Calculated properties

## SrHfO3 (Imma, No. 74), (001) biaxial strain, ε = -1.5%
HSE06@PBE results
theoretical electronic band gap: 5.71 eV
experimental value: unstrained SrHfO3 (cubic perovskite, Pm-3m): band gap 6.1 eV

## PdNiGe2 (Pmc21, No. 26), [010] axis strained uniaxially by -2.25%
PBEsol results
theoretical electronic band gap: 0.00 eV